{"compound": "zinc magnesium aluminum tin oxide glass (Zn0.42Mg0.3Al0.18Sn0.1O1.19)", "method": "r2SCAN+rVV10", "remark": "a learned potential made the glass", "material density [g/cc]": 4.553, "elastic modulus (E) [GPa]": 118, "mean coordination of the cations": 4.58, "average distance between bonded atoms [Å]": 1.977, "formation energy per atom (E_form) [eV per atom]": -2.28}
{"compound": "aluminum tantalum magnesium oxide glass (Al0.5Ta0.3Mg0.2O1.7)", "method": "r2SCAN+rVV10", "remark": "a learned potential made the glass", "material density [g/cc]": 5.285, "elastic modulus (E) [GPa]": 134, "mean coordination of the cations": 5.06, "average distance between bonded atoms [Å]": 1.917, "formation energy per atom (E_form) [eV per atom]": -3.12}
{"compound": "Sb-S-Se glass (36 at.% S and 13 at.% Se, balance Sb)", "method": "r2SCAN+rVV10", "remark": "a learned potential made the glass", "material density [g/cc]": 4.790, "elastic modulus (E) [GPa]": 22.2, "mean number of nearest neighbours": 2.61, "average distance between bonded atoms [Å]": 2.621, "formation energy per atom (E_form) [eV per atom]": -0.131}
{"compound": "silicon titanium boron aluminum oxide glass (Si0.62Ti0.18B0.15Al0.05O1.9)", "method": "r2SCAN+rVV10", "remark": "a learned potential made the glass", "material density [g/cc]": 2.449, "elastic modulus (E) [GPa]": 61.2, "mean coordination of the cations": 3.95, "average distance between bonded atoms [Å]": 1.642, "formation energy per atom (E_form) [eV per atom]": -2.96}
{"compound": "zirconium germanium barium oxide glass (Zr0.47Ge0.3Ba0.23O1.77)", "method": "r2SCAN+rVV10", "remark": "a learned potential made the glass", "material density [g/cc]": 5.054, "elastic modulus (E) [GPa]": 78.7, "mean coordination of the cations": 5.99, "average distance between bonded atoms [Å]": 2.261, "formation energy per atom (E_form) [eV per atom]": -3.01}
{"compound": "hafnium zirconium tantalum oxide glass (Hf0.5Zr0.38Ta0.12O2.06)", "method": "r2SCAN+rVV10", "remark": "a learned potential made the glass", "material density [g/cc]": 7.861, "elastic modulus (E) [GPa]": 149, "mean coordination of the cations": 6.49, "average distance between bonded atoms [Å]": 2.104, "formation energy per atom (E_form) [eV per atom]": -3.61}
{"compound": "zirconium silicon yttrium oxide glass (Zr0.4Si0.3Y0.3O1.85)", "method": "r2SCAN+rVV10", "remark": "a learned potential made the glass", "material density [g/cc]": 4.521, "elastic modulus (E) [GPa]": 102, "mean coordination of the cations": 5.72, "average distance between bonded atoms [Å]": 2.089, "formation energy per atom (E_form) [eV per atom]": -3.51}
{"compound": "non-crystalline Fe-B-P (14 at.% B and 9 at.% P, balance Fe)", "method": "DFT-r2SCAN", "remark": "a learned potential made the glass", "material density [g/cc]": 7.153, "mean number of nearest neighbours": 12.0, "average distance between bonded atoms [Å]": 2.489, "formation energy per atom (E_form) [eV per atom]": -0.0377}
{"compound": "silicon aluminum sodium boron oxide glass (Si0.52Al0.2Na0.16B0.12O1.6)", "method": "r2SCAN+rVV10", "remark": "a learned potential made the glass", "material density [g/cc]": 2.259, "elastic modulus (E) [GPa]": 53.5, "mean coordination of the cations": 4.10, "average distance between bonded atoms [Å]": 1.802, "formation energy per atom (E_form) [eV per atom]": -2.90}
{"compound": "SiON glass (34.1 at.% Si, 61.3 at.% O and 4.6 at.% N)", "method": "r2SCAN+rVV10", "remark": "a learned potential made the glass", "material density [g/cc]": 2.304, "elastic modulus (E) [GPa]": 78.4, "mean coordination of the cations": 3.98, "average distance between bonded atoms [Å]": 1.630, "formation energy per atom (E_form) [eV per atom]": -2.78}
{"compound": "SiYON glass (27 at.% Si, 10.5 at.% Y, 48.1 at.% O and 14.4 at.% N)", "method": "r2SCAN+rVV10", "remark": "a learned potential made the glass", "material density [g/cc]": 3.430, "elastic modulus (E) [GPa]": 108, "mean coordination of the cations": 4.70, "average distance between bonded atoms [Å]": 1.926, "formation energy per atom (E_form) [eV per atom]": -2.73}
{"compound": "amorphous Mg50Al30Si20 oxide", "method": "a learned potential", "mass density ρ_m [g/cc]": 2.796, "atomic density (N) [atoms/nm³]": 83.37, "average cation CN": 4.485}